Calculated properties

Calculations on Sr2AuO2Cl (R-3m, no. 166) with DFT (r2SCAN) yield a static dielectric constant of 7.9.
With DFT (r2SCAN), we obtain for RbK2I3 (P-3m1, no. 164) a static dielectric constant of 5.0.
With DFT (PBEsol), we obtain for MgAl2HfO6 (R3, no. 146) (on the lattice of MgSc2HfO6) a static dielectric constant of 25.3.
With r²SCAN+D3(BJ)-ATM, we obtain for SrCaSnO4 (Pmc21) a static dielectric constant of 11.6.
With r²SCAN+D3(BJ), we obtain for BaRhO6I (P312, no. 149) a static dielectric constant of 9.5.
Calculations on Y2Tl2TeS3 (Cm) with DFT (PBEsol) yield a static dielectric constant of 25.2.
With DFT (PBEsol), we obtain for ordered MgSn0.75Ge0.25N2 (P1, no. 1) a static dielectric constant of 10.1.
With DFT (PBEsol), we obtain for Cu2SiS3 (Cmc2_1, no. 36) (-1% uniaxial strain along [100]) a static dielectric constant of 10.8.
Calculations on KGaSe2 (C2/c, no. 15) (+1.6% biaxial strain in the (001) plane) with DFT (r2SCAN) yield a static dielectric constant of 8.1.
Calculations on Mg4TeO7 (R3, no. 146) with DFT (PBEsol) yield a static dielectric constant of 14.4.
With DFT (PBEsol), we obtain for ordered Zn1.5Hg0.5WO4 (P1, no. 1) a static dielectric constant of 20.5.
Calculations on ZrTi2O6 (Cm, no. 8) (at 5 GPa) with DFT (r2SCAN) yield a static dielectric constant of 31.3.
Calculations on CaZn2PI3 (Pm, no. 6) with DFT (PBEsol) yield a static dielectric constant of 10.3.
With DFT (r2SCAN), we obtain for LiAgSe (Pmn2_1, no. 31) (remark: doubtful) a static dielectric constant of 11.9.
Calculations on ordered BaAl0.5Ga1.5O4 (P1, no. 1) with DFT (r2SCAN) yield a static dielectric constant of 11.1.
With DFT (r2SCAN), we obtain for LiMg2AlTe4 (I-42m, no. 121) (at 1.5 GPa) a static dielectric constant of 7.3.
With SOGGA, we obtain for ordered Mg0.5Cd0.5O (R3m, no. 160) (at 8 GPa) (remark: doubtful) a static dielectric constant of 8.2.
Calculations on Cs2Li4Br5Cl (I-42m, no. 121) (+2.4% shear strain between [100] and [001]) with DFT (PBEsol) yield a static dielectric constant of 6.0.
Calculations on GaPbIO6 (P312, no. 149) with BLYP yield a static dielectric constant of 18.9.
Calculations on BAl2N3 (Cc, no. 9) (-2% biaxial strain in the (100) plane) with DFT (PBEsol) yield a static dielectric constant of 9.1.
Calculations on BaCuBiSe3 (P2_1/m, no. 11) with DFT (PBEsol) (remark: doubtful) yield a static dielectric constant of 26.6.
Calculations on In2Ga2SeS3 (Pm) with DFT (PBEsol) (remark: doubtful) yield a static dielectric constant of 16.5.
With SOGGA, we obtain for CsNO3 (Pmmn) (+2% biaxial strain in the (100) plane, other dimensions held) a static dielectric constant of 7.3. In the lab, unstrained CsNO3 (phase not stated) shows a static permittivity of 9.4 (in the basal plane, 298 K, at 500 kHz).
With DFT (PBEsol), we obtain for barium thioaluminate (BaAl2S4) (I422, no. 97) a static dielectric constant of 8.8.